Calculated properties

GGA-PBEsol gives Y2Lu2As2SbBi (P2/m, no. 10) a ΔE_f of -1.23 eV atom⁻¹.
optPBE-vdW predicts that the (10-10) face of Sc3As2S (P-3m1, no. 164) (13.1 Å thin film) (remark: doubtful: it includes the strain energy of another functional's geometry) has an E_surf of 1.88 J/m².